First-principles data

HfPdGa2 [P4/mmm, tetragonal]
functional: HISS
computed band gap: 0.00 eV

Co2WSi6 [C222, orthorhombic]
functional: rVV10
computed band gap: 0.00 eV

CsNa2RhCl6 [R-3, rhombohedral], at 4 GPa
functional: PBEsol
computed band gap: 1.91 eV

InSi3C3N [Pm, monoclinic]
functional: HSE06
computed band gap: 3.17 eV